[r²SCAN+D3(BJ)-ATM] vanadium niobium molybdenum phosphide (VNbMoP3) (R3): electronic density of states near the Fermi level (within about 0.2 eV) = 0.484 states/eV per atom
[LDA (VWN)] scandium hafnium nitride (ScHfN) (P-6m2): electronic density of states near the Fermi level (within about 0.2 eV) = 0.390 states/eV per atom
[r²SCAN] zirconium tantalum carbide (ZrTa2C) (Cmmm), +2% biaxial strain in the (001) plane, other dimensions held: electronic density of states near the Fermi level (within about 0.2 eV) = 0.590 states/eV per atom, ⟨vF⟩ = 3.635 10⁵ m/s, strain-induced change in total energy = 18.62 meV atom⁻¹, half-trace of the in-plane stress tensor (compression negative) = 8.709 GPa
[r²SCAN] Ca2MgRh2 intermetallic (Immm): electronic density of states near the Fermi level (within about 0.2 eV) = 0.441 states/eV per atom